Computed values

r²SCAN+D3(BJ) gives monoclinic GeTe2 [P21/c, No. 14] (at 3 GPa) a near-Fermi-level density of states (DOS, window half-width ≈ 0.4 eV) of 0.213 states/eV per atom.

DFT-PBEsol gives trigonal In4Al2N5As [P3m1, No. 156] a near-Fermi-level density of states (DOS, window half-width ≈ 0.4 eV) of 0.063 states/eV per atom.